DFT results

With r2SCAN, we obtain for Sr(N3)2 (space group I4/mcm) a formation energy of -0.18 eV atom⁻¹. Measurements on Sr(N3)2 (Fddd) find a formation enthalpy of 1.7 kcal/mol. Calculations on YAuCl6 (space group P1) (no spin) with r²SCAN+D4 yield a formation energy of -1.56 eV atom⁻¹. With r²SCAN+rVV10, we obtain for monoclinic Cs4Sn2Te7 (space group C2/c) a formation energy of -0.82 eV atom⁻¹. Calculations on rhombohedral InSb2Te (space group R-3m) with r²SCAN+rVV10 yield a formation energy of 0.02 eV atom⁻¹.